Calculated properties

LuCuO₂ [R3̄m] by MACE-MPA-0 (machine-learned potential) => G_VRH 42.58 GPa, VRH Young's modulus 115.1 GPa, elastic constant C11 198.0 GPa, elastic constant C12 71.84 GPa, elastic constant C13 92.80 GPa, elastic constant C33 280.9 GPa
Na3Sr3Sb2Bi [P-62m] by GGA-PBEsol => G_VRH 22.26 GPa, VRH Young's modulus 53.65 GPa, elastic constant C11 54.50 GPa, elastic constant C12 13.89 GPa, elastic constant C13 18.24 GPa